{"compound": "freestanding HfO₂ membrane with (211) faces and 5 cation layers, derived from the antipolar orthorhombic Pbca polymorph", "system": "indices based on a 10.0 × 5.2 × 5.0 Å unit cell, -1.5% in-plane biaxial strain, no adsorbates", "method": "one-shot HSE06 on r2SCAN+rVV10 orbitals and geometries", "remark": "not checked against measurements; the k-mesh can miss a band edge", "ionisation potential averaged over the two faces [eV]": 7.92, "χ (mean of both faces) [eV]": 2.36, "calculated bandgap energy (counting any surface states) [eV]": 5.56}
{"compound": "clean GaAs(001)-β2(2×4)", "system": "reaction As4(g) → As4* (adsorption of a growth species), 2.55 nm² cell", "method": "ωB97M-V//r2SCAN+rVV10", "remark": "not checked against measurements", "adsorption energy E_ads (negative if bound) [eV]": -0.85}